At the r²SCAN+rVV10 level, a sheet of Au2SO4 [Fddd] (4 layers) shows an electron affinity of 4.33 eV.

At the MACE-MPA-0 (machine-learned potential) level, Rh4CuZnO8 [F-43m] shows a bulk modulus B of 158 GPa.

At the HSE06@PBE level, neutral antisite Se on the S sublattice (SeS) (site 5 of 5) in W4S5Se3 [P1] (24-atom cell) shows a calculated largest gap near EF of 1.301 eV and a calculated HOMO-LUMO energy gap ΔEHL of 1.301 eV.

At the PBE level, Ga incorporated on the Si sublattice (GaSi) (site 1 of 2) in MoSiC2 [P3m1] (12.5% Ga) shows a density of electronic states g(E) within roughly 0.4 eV on either side of the Fermi level of 0.409 states/eV per atom.